DFT results

Within DFT (r2SCAN), ZnBeSe2 (Cm) is found to have a bulk modulus of 71 GPa. Within r2SCAN+rVV10, C13H17N3O (P21) is found to have an electrons per atom (filled shells, N 2p) of 3.5 and a band centre from the valence band top (filled shells, N 2p) of -4.24 eV. Within r2SCAN+rVV10, CaAtBr (C2/m) is found to have a volume of 38.0 Å³ per atom. Rb2BaSnTe4 (I-42m) was studied in r2SCAN+rVV10, where its formation energy equals -1.15 eV per atom.